DFT results

With r2SCAN, we obtain for a Ga atom (bonded to 4 O; 2.97 Å from the defect) at an O vacancy holding one H (charge -1; as H on metal; the missing O was bonded to 2 In and 2 Zn; nearest metals Zn at 2.1 Å, In at 2.2 Å, In at 2.3 Å, Zn at 2.3 Å and Ga at 3.4 Å) in amorphous InGaZnO4 of low density (5.24 g/cm³) (remark: such values missed their lab check; a learned potential made the glass; it may ionize in a larger cell; metals trap two of the electrons, and in HSE06 such forms are almost never as stable as charge +1) a quadrupole coupling C_Q of ⁷¹Ga of 15.1 MHz and a field-gradient asymmetry η of 0.70.